α-cristobalite SiO2(101) with 4.9 single silanols per nm², band of the antisymmetric deformation of CH3 bonded to N (8 modes per cell) at the reacting site after the step Hf-O-H* + SiH(NMe2)3 → Hf-O-SiH(NMe2)2* + HNMe2 (earlier: HfCl4 binds at O-H and loses Cl as HCl, then H2O replaces the grafted group's Cl with OH, releasing HCl (three times)), 1.6 nm² cell
functional: DFT (PBEsol)
remark: not checked against measurements; the product may have lower forms; rough, from few k-points
integrated IR absorption intensity per cell, summed over both in-plane polarisations: 96 km/mol